DFT results

AlGeO₃ (P3̄1m)
functional: r2SCAN shifted to the HSE06 gap
refractive index at long wavelengths: 1.78
electronic permittivity: 3.18
refractive index at 589 nm: 1.81
birefringence at long wavelengths: 0.042
birefringence at 589 nm: 0.054
Abbe number: 43